First-principles data

compound, symmetry, system, functional, remark, result
monoclinic HfO2, P21/c, "Nb on Hf's site next to interstitial H, net spin 0 μB at charge 0 and 1 μB at charge -1", HISS, -, mass-weighted displacement ΔQ between charge states 0 and -1 1.65 amu^½ Å; largest atomic displacement between the 0 and -1 charge states 0.16 angstrom
(101)-oriented α-cristobalite SiO2 with a single-silanol surface concentration of 4.9 × 10¹⁴ cm⁻², -, "Hf atom (in C8H19HfN2O2; bonded to 2 N and 2 O, and to 2 O of the surface) of the adsorbed product of the step O-Hf(NEtMe)3* + AcOH → O-Hf(NEtMe)2(OAc)* + HNEtMe (earlier: Hf(NEtMe)4 binds at O-H and loses NEtMe as HNEtMe), adsorbed at a surface density of 0.61 × 10¹⁴ per cm²", r2SCAN ΔSCF on r2SCAN+rVV10 geometries, "its lab check passed, but had no case like this; its calibration, in a metal, may not carry over; the product may have lower forms; less sure for a transition metal in a compound", "Hf 4f7/2 BE (vs. E_vac of the adsorbate-free surface, one-point calibration to experiment) 21.13 eV"
Co, P6_3/mmc, "free-standing (10-10) nanofilm (thickness 2.98 nm), 28 atomic layers, both surfaces Co-terminated and cleaved 0.71 Å above the next layer, T = 300 K, transport along [0001]", RPBE on rescaled PBEsol geometries, not checked against measurements; a lower magnetic state may have been missed, G_ball/W (ΔE_F = -0.2 eV) 39.3 G₀/nm; G_ball/W (ΔE_F = -0.1 eV) 39.8 G₀/nm; G_ball/W (ΔE_F = +0.1 eV) 43.1 G₀/nm; G_ball/W (ΔE_F = +0.2 eV) 44.5 G₀/nm
W, Im-3m, "nickel atoms randomly occupying tungsten lattice sites, N_defects/N_sites = 12.0/100", DFT-PBEsol, -, typical Ni–Ni NN distance 2.97 angstrom; typical distance d(Ni–W) to the closest W atom 2.63 angstrom; typical W–W NN distance 2.66 angstrom